Calculated properties

Calculations on KNaGdTaO5 (space group P4/nmm) with r2SCAN yield a gap slope with pressure of 2.8 meV/GPa, a calculated gap slope with log volume of -0.24 eV, a calculated least direct gap slope with log volume of -0.25 eV, a log moment slope with log volume of 0.02 and a hydrostatic bulk modulus of 84.7 GPa.
Calculations on (B2H4Br2)(H2) (space group P-1) with r2SCAN+rVV10 shifted to the HSE06 gap yield a refractive index at long wavelengths of 1.63, an electronic permittivity of 2.65, a refractive index at 589 nm of 1.65, a birefringence at long wavelengths of 0.227, a birefringence at 589 nm of 0.249 and a Abbe number of 36.